DFT results

The (11-20) surface of TiCuAl (P-6m2) (4.2 Å film) was studied in r2SCAN+rVV10, where its work function equals 4.52 eV.
A thin film exposing the (100) face of Ga2Pt2Ca (approximately 8 Å thick, indexed in the ordered unit cell, with Eu on the outermost Ca sites) was studied in HSE06, where its work function equals 3.73 eV.
Within HSE06, the (100) surface of BaIrPtGa2 (P4/nmm) (8.7 Å film) is found to have a work function of 3.37 eV.
Within PBEsol+SOC, the (110) surface of UNi2Sn (Fm-3m) (4.5 Å film) is found to have a work function of 3.60 eV.
Within optB88-vdW, the (110) surface of C54 TiSi2 (Fddd) (4.1 Å film) (remark: doubtful) is found to have a work function of 4.00 eV. When TiSi2 (Fddd) is measured, the work function is 3.95 eV.
Within MGGAC, the AlAu (010) surface (Pnma) (7.0-Å-thick slab) is found to have a work function of 4.35 eV.
the IrZrHf2N (110) surface (Cmcm) (9.3-Å-thick slab) was studied in PBEsol, where its work function equals 3.54 eV.
Within PBEsol, the Nb10Ta (001) surface (C2/m) (14.1-Å-thick slab) is found to have a work function of 3.74 eV.